{"formula": "substitutional nitrogen impurity (N_O) in amorphous In-Ga-Zn-O of composition In:Ga:Zn = 3:2:1", "case": "at an O site originally bonded to Ga at 1.89 Å, Zn at 1.94 Å, In at 2.18 Å, In at 2.49 Å", "xc": "HSE06 (relaxed in HSE06)", "remark": "a learned potential made the glass; not checked against measurements, and a related check on crystals missed; the RPA puts such levels lower in energy; one site in one model", "transition level below conduction band (+1/-1) [eV]": 0.99}